{"formula": "beta-MoSi2", "sg": "P6222", "case": "S on the Si site (SSi)", "xc": "DD-RSH-CAM", "remark": "this charge state isn't settled", "minimum S–Mo interatomic distance in charge state +2 [Å]": 2.50, "distance of the S atom from the lattice site, charge +2 [Å]": 0.02, "minimum S–Mo interatomic distance in charge state 0 [Å]": 2.42, "distance of the S atom from the lattice site, charge 0 [Å]": 0.24, "minimum S–Mo interatomic distance in charge state -2 [Å]": 2.39, "distance of the S atom from the lattice site, charge -2 [Å]": 0.35}